MS-PBEl gives MgCd2Hg2Se5 (I-4m2) (remark: doubtful: it includes the strain energy of another functional's geometry) a formation energy of -0.57 eV per atom.